First-principles data

| crystal | symmetry | case | method | result |
|---|---|---|---|---|
| HfNTa | P4/nmm | (0 0 1)-oriented surface | r2SCAN meta-GGA | ΔE_ads(CO) at the r²SCAN level -0.977 eV |
| MoN2Y | C2/m | (3 1 -1)-oriented surface | r2SCAN meta-GGA | workfunction 2.16 eV |
| Ag2CuAsSe4 | I-42m | - | r2SCAN+rVV10 | modulus of elasticity in shear 15 GPa; elastic modulus 42 GPa |
| BaIn6Pt | P4/mmm | - | r2SCAN+rVV10 | magnetic moment 0.00 Bohr magnetons per atom |